First-principles data

DFT-r2SCAN predicts that LuNbSe4 in C2/c has a mean distance from the Se site to its first shell of neighbours of 2.539 Å.

DFT-PBEsol predicts that FrAuS in Cmcm has a shear modulus (Hill average) of 4.71 GPa, a Young's modulus (Hill average) of 12.75 GPa, a Poisson's ratio (Hill average) of 0.353, a longitudinal speed of sound in a polycrystal of 1.772 km/s and a transverse speed of sound in a polycrystal of 0.844 km/s.